Computed values

[PBEsol] BaSrAlTaO6 in F-43m: Hill-averaged shear modulus GH = 110.5 GPa, Young's modulus (Voigt–Reuss–Hill average) = 275.1 GPa, maximum zone-centre phonon frequency ω_max of the modelled cell = 817.5 cm⁻¹, ν_VRH = 0.245, vL (polycrystal) = 6.728 km s⁻¹, S-wave velocity of the polycrystalline material = 3.911 km s⁻¹
[PET-MAD-S 1.6+D3(BJ) (machine-learned potential)] ZnHg4SSeTe3 in Cm: Hill-averaged shear modulus GH = 15.05 GPa, Young's modulus (Voigt–Reuss–Hill average) = 40.68 GPa, ν_VRH = 0.352, vL (polycrystal) = 2.955 km s⁻¹, S-wave velocity of the polycrystalline material = 1.414 km s⁻¹, θD from the mean sound velocity = 152.3 K